Simulation summary

amorphous Ga2O3, O atom (bonded to 3 Ga at 1.86 to 1.94 Å) (the 2nd highest in coupling of 3 such), quenched, defect-free, sample ID 2 by r²SCAN (remark: such values missed their lab check; a learned potential made the glass) => C_Q(¹⁷O) 5.75 MHz, electric field gradient asymmetry parameter 0.77
hydroxylated cubic bixbyite Y2O3(111) (3.1 bridging OH/nm²), surface O atom (bonded to H and 3 Y; level with the surface's top heavy atom; one of 3 alike) by r2SCAN+rVV10 => O-H bond distance 0.96 angstrom, shortest O-Y bond distance 2.41 angstrom, longest O–Y bond 2.80 angstrom
hcp Ru(0001) / 12.3 N atoms nm⁻² / hcp Ru(0001), sequence from the lowest layer up, close-packed atomic rows parallel to each other by LAK + Landauer transport (remark: the same calculation in r2SCAN missed its lab check on sharp joins of pure metals; an idealized interface) => RA 1.17 fΩ m², electron reflection coefficient R (mean) 66.7 %, Landauer–Büttiker conductance per unit area 0.5685 ×10¹⁵ S/m²
fluorine incorporated in place of oxygen in an amorphous In-Zn-O network (In-to-Zn ratio of 5 to 1), mean value over the sites by HSE (remark: a learned potential made the glass; not checked against measurements; the sites that gave a value needn't be typical) => ΔE for filling V_O with ½F2 (q = +2 → +1, EF = E_CBM, negative if favorable) -3.89 eV, ΔE for filling V_O with ½F2 (q = 0 → +1, EF = E_CBM, negative if favorable) -5.05 eV